{"formula": "MgZn5SSe5", "sg": "Cm", "xc": "DFT (PBEsol)", "harmonic mean of the directional hole effective masses [m₀]": 0.414}
{"formula": "WRuPtPd", "sg": "Pmmm", "xc": "DFT (PBEsol)", "DOS within ~0.2 eV of EF [states/eV per atom]": 0.906, "avg. Fermi velocity vF [10⁵ m/s]": 3.168, "VRH shear modulus G [GPa]": 143.6, "Young's modulus E in the Hill approximation [GPa]": 372.2, "Hill-averaged Poisson ratio": 0.296, "polycrystalline longitudinal elastic wave velocity vl [km/s]": 5.432}
{"formula": "GaAlTe2", "sg": "Pnma", "xc": "MS2", "calculated minimum direct band gap [eV]": 1.518}
{"formula": "SrCa4CdSe6", "sg": "C2/m", "case": "-1.2% biaxial strain in the (010) plane", "xc": "r2SCAN0", "calculated electronic band gap [eV]": 3.96}
{"formula": "YTeI", "sg": "Pmmn", "xc": "DD-r2SCANH", "calculated electronic band gap [eV]": 2.66}
{"formula": "Mn2Ge", "sg": "P6_3/mmc", "case": "ε_biax = +1% in the (0001) plane, all other strains zero", "xc": "SevenNet-0 (machine-learned potential)", "frequency of the lowest Γ-point optical mode (negative values denote imaginary frequencies) [cm^-1]": -97.56}
{"formula": "Sn2Cu", "sg": "I4/mcm", "xc": "hybrid DFT (HSE06)", "calculated electronic band gap [eV]": 0.00}
{"formula": "InGaS3", "sg": "Cmc2_1", "case": "-2% strain applied along the [100] axis", "xc": "rVV10", "volume per atom [Å3/atom]": 23.0}